First-principles data

La2PdCuAl4 [Amm2] by PBEsol (remark: without LO-TO splitting) -> top zone-centre optical mode 350 cm^-1
Zr4PdZn [No. 123] by PBEsol (remark: without LO-TO splitting) -> top zone-centre optical mode 216 cm^-1
V3NbC2N2 [No. 25] by rVV10 -> D(E) averaged from about 0.2 eV below to about 0.2 eV above EF 0.669 states/eV per atom, DOS spin polarization near EF 7.96 %, largest atomic spin magnetic moment 0.259 μ_B
Ba2TlTaO6 [No. 225], under uniaxial strain of +1.6% in the [001] direction by r2SCAN -> lowest optical-branch frequency at the BZ center (negative for an imaginary mode) -96.26 cm^-1
Mo2RuAl3 [No. 194] by HSE12s+SOC -> D(E) averaged from about 0.4 eV below to about 0.4 eV above EF 0.446 states/eV per atom
BaSnF6 [No. 225], biaxial ε∥ = -1.6%, (001) plane by r2SCAN (remark: without LO-TO splitting) -> top zone-centre optical mode 622 cm^-1
Cd5SSe2Te2 [No. 160] by AM05 -> D(E) averaged from about 0.2 eV below to about 0.2 eV above EF 0.242 states/eV per atom
CaAuCuGe2 [I-4m2] by PBEsol -> incompressibility 86 GPa
CaNiZn4 [No. 187], fixed CaNiCu4 cell by r2SCAN -> D(E) averaged from about 0.2 eV below to about 0.2 eV above EF 0.442 states/eV per atom, orientationally averaged unscreened plasma frequency 5.772 eV, intraband plasma frequency ωp (E ∥ ab) 5.240 eV, c-axis Drude plasma frequency 6.710 eV, direction-averaged resistivity scaling figure of merit (ρ0λ) 10.82 10⁻¹⁶ Ω m², ρ0λ within the basal plane 12.90 10⁻¹⁶ Ω m²
SiHF3 [No. 36], at p = 4.5 GPa by r2SCAN+D3(BJ) -> lowest optical-branch frequency at the BZ center (negative for an imaginary mode) 80.93 cm^-1
CuCd2As2O8 [P-1] by PBEsol -> largest atomic spin magnetic moment 0.615 μ_B
Al4Ge [No. 87] by MACE-MPA-0 (machine-learned potential) (remark: without LO-TO splitting) -> top zone-centre optical mode 236 cm^-1
MgLi2SiSe4 [No. 121] by r2SCAN -> cell volume per atom 23.4 A^3/atom
B3PAsSb [P3m1], -0.8% uniaxial strain along [0001] by PBEsol -> energy relative to the unstrained structure 0.922 meV per atom, uniaxial normal stress (compression negative) -2.582 GPa
Lu4SnN2S [No. 187] by PBEsol (remark: without LO-TO splitting) -> top zone-centre optical mode 437 cm^-1
InAlTe3 [No. 12] by BEEF-vdW -> cell volume per atom 36.6 A^3/atom
Y2Pt3Si [No. 166] by HSE06 -> cell volume per atom 17.9 A^3/atom
Li2MgSnTe4 [No. 10] by mBEEF -> cell volume per atom 26.3 A^3/atom
TaPd2 [Cmcm], -0.8% biaxial strain in the (001) plane by WC -> D(E) averaged from about 0.2 eV below to about 0.2 eV above EF 0.517 states/eV per atom
NbPt [P4/nmm] by HSE06 -> calculated electronic band gap 0.00 eV; vs observed: NbPt (phase not stated): band gap = 0 eV (a metal, no gap)
ZnCuAg4 [C2/m] by HSE06 -> cell volume per atom 16.3 A^3/atom
SrPdAg [No. 187] by HSE06 (remark: doubtful: it includes the strain energy of another functional's geometry) -> E_form -0.44 eV atom⁻¹
Sc4HfTiIn6 [No. 139], +2.25% biaxial strain in (001), no Poisson relaxation by PBEsol -> DOS spin polarization near EF 13.95 %, largest atomic spin magnetic moment 0.351 μ_B, energy relative to the unstrained structure 11.60 meV per atom, mean in-plane stress σ∥ (positive = tensile) 3.756 GPa
Ta3Co3Rh2 [Amm2] by HISS -> D(E) averaged from about 0.4 eV below to about 0.4 eV above EF 0.327 states/eV per atom, highest Γ-point phonon frequency of the simulation cell 276.2 cm^-1
BiGaO3 [No. 8], at p = 6 GPa by LDA -> mean high-frequency relative permittivity 5.756, directionally averaged long-wavelength refractive index 2.399
Ba2Ca2GaSn [No. 2] by r2SCAN -> E_form -0.43 eV atom⁻¹
CdInPTe [R3m] by GW (G0W0@r2SCAN) -> calculated minimum vertical band gap 0.527 eV
Cu2CdGeSTe3 [No. 8] by r2SCAN -> E_form -0.28 eV atom⁻¹
Co3CuAl2 [No. 99], biaxial ε∥ = -1.5%, (001) plane by HSE06 -> calculated electronic band gap 0.00 eV
Nb3C2 [P4/mbm] by PBEsol -> mass density 8.494 g cm⁻³, mean nearest-neighbour distance 2.309 Å, lattice constant a 6.133 Å, lattice constant c 3.147 Å, average C-site bond length (first coordination sphere) 2.302 Å
ordered In0.875Al0.125P [No. 216] by PET-MAD-S 1.6+D3(BJ) (machine-learned potential) -> Vickers hardness HV from an empirical formula 4.786 GPa, longitudinal wave speed cL in a polycrystal 4.930 km/s, transverse acoustic velocity vT in polycrystalline form 2.643 km/s, Debye temperature from elastic wave velocities 301.9 K
ZrNbSi2As2 [P4mm] by r2SCAN -> E_form -0.74 eV atom⁻¹